Calculations on B₄HfMn in Cmmm with r2SCAN yield a calculated band gap of 0.00 eV.
With HSE06, we obtain for GeLaO₆Sb in P312 a calculated band gap of 5.61 eV.
With HSE06, we obtain for Al₃Ga₃Os₅Ru₄Si₉ in P-1 a calculated band gap of 0.80 eV.
Calculations on InNbO4 in P2/c with r²SCANh yield a calculated band gap of 4.67 eV.
With GW (G0W0 from r²SCAN), we obtain for Li₂S₃Si in Cmc2₁ a calculated band gap of 5.15 eV.
With r²SCANh, we obtain for Be₃P₂ in Cmmm a calculated band gap of 1.33 eV.
Calculations on F₆SnTi in P1 with DD-r²SCANH with spin-orbit coupling yield a calculated band gap of 6.27 eV.
With r2SCAN, we obtain for Ba₃O₆PbRu in R-3c a calculated band gap of 0.41 eV.
With HSE06, we obtain for Ag₃CuMg₄Sb₄ in P-43m a calculated band gap of 0.00 eV.
Measurements on SnSe2 (P-3m1) find a band gap of 1.05 eV (approximate value). Calculations on SnSe2 in I-42d with r²SCAN+rVV10 yield a calculated band gap of 1.49 eV.
Calculations on KLa₃Se₄ in R-3m with r²SCAN+rVV10 yield a calculated band gap of 0.00 eV.
With r2SCAN, we obtain for MgNb6O16 in P1 a calculated band gap of 2.78 eV.
Experimentally, AlN (F-43m) has a band gap of 5.34 eV (zinc blende, indirect). With an optimally tuned hybrid, we obtain for AlN in F-43m a calculated band gap of 5.37 eV.
Calculations on Si₃Y₄ in I-43d with HSE06 yield a calculated band gap of 0.00 eV.
With HSE06, we obtain for O₇Te₂Tl₂ in P1 a calculated band gap of 1.70 eV.
With HSE06, we obtain for AsGeLaO₆ in P312 a calculated band gap of 5.95 eV.